Calculated properties

* gas-phase ion-pair formation e⁻ + Ni(NMe2) → Ni⁻ + NMe2⁺ (rearranged) + e⁻: r2SCAN-D4//ωB97X-D3(BJ) (remark: not checked against measurements; the double hybrid and the other functionals disagree) thermochemical threshold energy at 0 K 7.36 eV
* non-crystalline ZrF4, reaction Zr(C2H5)* + F* + C2H6(g) → Zr(C2H5)2* + HF(g) at a top Zr atom (originally bonded to 6 F), 1.39 nm² cell: r2SCAN+rVV10 (remark: not checked against measurements; one site of one small amorphous model) reaction energy of the ligand's uptake 2.63 eV
* hydroxyl-terminated α-Al2O3(0001), 15.3 bridging OH per nm², reaction O-H* + Ni(iPr-amd)2 → O-Ni(iPr-amd)* + HiPr-amd (first ligand exchange; iPr-amd = N,N'-diisopropylacetamidinato), 1.37 nm² cell: transition-state theory on HSE06-D3(BJ)//r2SCAN+rVV10 (remark: r2SCAN+rVV10 missed its lab check on barriers; a higher saddle may lie on the way; a spin crossing wasn't calculated; crowded by its periodic images; the products lie above the transition state) log10 of the rate constant of crossing the barrier in s⁻¹ (from the adsorbed state, 100 °C) 7.7, log10 of the rate constant of crossing the barrier in s⁻¹ (from the adsorbed state, 200 °C) 8.9, log10 of the rate constant of crossing the barrier in s⁻¹ (from the adsorbed state, 300 °C) 9.6, log10 of the rate constant of crossing the barrier in s⁻¹ (from the adsorbed state, 400 °C) 10.2
* third transition state along the aqueous OH⁻ etching pathway of silicon, modeled as Si-Si bond cleavage in the SiF3-SiH(SiH3)2 cluster, 3 further explicit waters, etchant at 1 mol/L, associative path; at this point: H transfer: ωB97M-V/SMD//B3LYP-D4 intrinsic atomic orbital charge on the central Si 2.10 e, intrinsic atomic orbital charge on the leaving Si -0.43 e
* 2H-AlN, complex of an interstitial H atom and O substituting for N, net spin 0 μB at charge +2 and 1 μB at charge +1, in a metastable form at charge +2: DD-r2SCAN (remark: one charge is never the lowest (negative U); the pair isn't bound at some charges; from an extrapolated curve; such values missed their lab check) relaxation energy (charge +1, from the geometry of charge +2) 2.93 eV
* bare (100)-oriented MgO surface, ordered monolayer of the phosphonic acid C12H27O3P (R-PO(OH)2 → RPO3H* + H*, R = dodecyl, H* on a surface anion), 3.79 molecules per nm², 1 per cell: rev-vdW-DF2 (remark: this kind of calculation missed its lab check) monolayer thickness (from the uncoated surface's top atom to the molecules', not counting H) 13.3 Å
* diamond-cubic Ge (Fd-3m), Bi on Ge's site next to S on Ge's site, at the measured lattice, charge 0, spin 1/2, about Cs symmetry, nucleus: Bi with 3 Ge at 2.69 to 2.72 Å, part of the defect, 3.58 Å from the atom with the most spin: PBEsol on HSE06 geometries (remark: this charge is never the stable one; sensitive to the k-mesh; the isotropic part lacks core polarization) isotropic ²⁰⁹Bi hyperfine coupling a 200 MHz, axial ²⁰⁹Bi hyperfine coupling b (A∥ = a + 2b) -2.58 MHz
* MoO2Br2 adsorbed on Mo(321) precovered with 5.4 Al per nm², 1.11 nm² cell: rev-vdW-DF2 (remark: it may split as it lands) net Bader charge on the adsorbate -3.16 e, work function change on adsorption -0.03 eV, highest harmonic wavenumber of the adsorbate 542 cm-1
* lithium tantalum oxide (LiTaO3) (R3c), LiNbO3-type structure, in biaxial tension in (0001), equal strains in the plane, free along its normal: r²SCAN (remark: the structure may change to another form before the highest stress; past the first instability in r2SCAN) stiffness of the softest long-wavelength acoustic wave (at 10.5% biaxial strain) -210.7 GPa, stiffness of the softest long-wavelength acoustic wave (at 12% biaxial strain) -11.2 GPa, stiffness of the softest long-wavelength acoustic wave (at 13.2% biaxial strain) -440.2 GPa, stiffness of the softest long-wavelength acoustic wave (at 20% biaxial strain) -101.3 GPa
* tetragonal PbTiO3 (P4mm), interstitial Cr: HSE06 (remark: a lower state may be missing; a less sure level; less sure for a partly filled d or f shell; a charge may not be stable; the host's gap is unsure; this method missed its lab check) transition level below conduction band (+2/+1) 0.29 eV, transition level below conduction band (+1/0) 0.18 eV
* clean tantalum (110) surface, ordered monolayer of the alkyne C6H10 (R-C≡CH → RCC* + ½ H2, R = butyl), 4.35 molecules per nm², 1 per cell: rev-vdW-DF2 (remark: this kind of calculation missed its lab check) monolayer thickness (from the uncoated surface's top atom to the molecules', not counting H) 5.8 Å
* Al8SbAs7 (F-43m), interstitial N, an ordered alloy: HSE06 distance from the N atom to its nearest neighbour, As (charge +1) 1.81 Å, distance from the N atom to its nearest neighbour, As (charge 0) 1.81 Å, distance from the N atom to its nearest neighbour, Al (charge -1) 1.78 Å, distance from the N atom to its nearest neighbour, Al (charge -3) 1.90 Å
* reaction ScCp3* → ScCp2* + (Cp)* on Al/Sc-terminated Al3Sc(111) precovered with 3.4 C2H5 per nm², 2.03 nm² cell: RPBE//rev-vdW-DF2 (remark: the layer rearranges into a higher form than its reference, and a lower one may exist; any barrier to entering the layer is left out; only an estimate, as no saddle converged) energy of the transition state relative to the gas-phase reactant 1.10 eV
* Ru-Ti compound RuTi (Pm-3m), Zn impurity, rich limits set by the pure elements or spontaneous vacancies, ignoring other compounds: RPBE on r2SCAN geometries (remark: the same calculation in r2SCAN missed its lab check; may not be converged with the cell's size; this route is in doubt) equilibrium activation energy of diffusion by Ti vacancies, from its most stable site (Ru-rich) 4.65 eV, equilibrium activation energy of diffusion by Ti vacancies, from its most stable site (Ti-rich) 7.12 eV
* the reaction Si2H6* → 2 SiH3* on Ni/Si-terminated NiSi(111) precovered with 1.9 dmap per nm², 1.54 nm² cell, dmap: 1-dimethylamino-2-propoxide: RPBE//rev-vdW-DF2 (remark: the layer has a lower arrangement that the search missed) reverse activation barrier from the separately adsorbed products 1.57 eV, energy of the transition state relative to the gas-phase reactant 1.09 eV
* SiH3Cl on the CH3-modified NbSi2(10-12) slab (silicon termination, initial CH3 surface density 7.8 per nm²), 1.53 nm² cell: RPBE//rev-vdW-DF2 (remark: the same calculation in rev-vdW-DF2 missed its lab check on clean surfaces; the surface itself rearranges; the layer rearranges into a higher form than its reference, and a lower one may exist; an adsorbed state may be short-lived; may include a further rebuilding of the surface) change in adsorption energy from the clean surface (positive if weaker) 0.87 eV
* Si(OSiH3)(SiH3)2-H + NH2O⁻ (Si-H cleavage in water, Si native oxide cluster model), 3 further explicit waters, etchant at 1 mol/L, an alternative to the lowest path found, associative path: PBE0-D3(BJ)/SMD//B3LYP-D4 (remark: this method missed its lab check) Gibbs energy barrier at 25 °C (largest rise from the reactants or any minimum reached first) 64.0 kJ/mol
* amorphous InGaO_x (In/Ga = 1/5), O atom (neighbours Ga at 1.86 Å (which has 4 O), Ga at 1.92 Å (5 O), In at 2.05 Å (5 O)), defect-free, quenched sample 1, 1 eV broadening, energy scale calibrated to ZnO's measured peak: r2SCAN with a full core hole (remark: such values missed their lab check; a learned potential made the glass) peak energy of the O K-edge absorption (5th of 5 peaks) 543.7 eV
* amorphous SiO2 on amorphous InGaZnO4, added N atom (bonded to 1 Si at 1.74 Å, 1 Ga at 1.94 Å, 1 Zn at 2.00 Å and 1 In at 2.17 Å; at the interface) at an O vacancy with added N (charge -1; at the interface) in a stack: r2SCAN ΔSCF on HSE06 geometries (remark: atoms' shifts narrowly missed their lab check; one small model of the interface; includes a wider rearrangement of the stack) core-level N 1s binding energy (from the valence band maximum of amorphous InGaZnO4, calibrated to one measured line) 395.04 eV
* third transition state along the aqueous NH2O⁻ etching pathway of silicon, modeled as Si-Si bond cleavage in the SiH2F-SiH3 cluster, 3 further explicit waters, etchant at 1 mol/L, associative path; at this point: Si-Si breaks: ωB97M-V/SMD//B3LYP-D4 Si-Si Wiberg bond order (bond to the leaving group) 0.37, intrinsic atomic orbital charge on the central Si 1.28 e, intrinsic atomic orbital charge on the leaving Si -0.17 e
* Pca2_1 Hf0.5Zr0.5O2 (011) slab in vacuum (8 cation layers), polar axis c, Hf and Zr in alternate planes, with 3 × (O added as a peroxide) on each face per 37 Å² cell: r2SCAN+rVV10 (remark: not checked against measurements) change from the bulk in the spacing between cation layers 1 and 2 (counted from the polarization's positive face) -11.9 %, change from the bulk in the spacing between cation layers 2 and 3 (counted from the polarization's positive face) 8.4 %, change from the bulk in the spacing between cation layers 3 and 4 (counted from the polarization's positive face) -4.0 %, change from the bulk in the spacing between cation layers 4 and 5 (counted from the polarization's positive face) 4.0 %, change from the bulk in the spacing between cation layers 5 and 6 (counted from the polarization's positive face) -2.0 %, change from the bulk in the spacing between cation layers 6 and 7 (counted from the polarization's positive face) 8.3 %
* C adatoms on Al-terminated D023-ZrAl3(110), 1.47 nm² cell: r2SCAN+rVV10//rev-vdW-DF2 (remark: not checked against measurements; the surface itself rearranges; at best metastable in rev-vdW-DF2; lies above a mixture of thinner and denser layers in rev-vdW-DF2; may be far too high, as forms that rebuild the surface were set aside) mean formation energy per adsorbate (8.2 per nm², against CH4(g) and H2(g)) 2.09 eV
* additional rhodium atom in the amorphous Al2O3 matrix, charge +1, mean over cells: r²SCAN (remark: a learned potential made the glass) strain energy of the glass (at the transition state of migration) 2.45 eV
* decomposition of adsorbed W(C2H4)Br to adsorbed WBr and adsorbed C2H4 on the W(110) surface: harmonic transition-state theory on optB88-vdW//rev-vdW-DF2 (remark: the same calculation in rev-vdW-DF2 missed its lab check on barriers) log10 of the forward rate constant in s⁻¹ (200 °C) -3.3, log10 of the forward rate constant in s⁻¹ (300 °C) -0.5, log10 of the forward rate constant in s⁻¹ (400 °C) 1.4, log10 of the backward rate constant in s⁻¹ (300 °C, per site at unit coverages) 2.3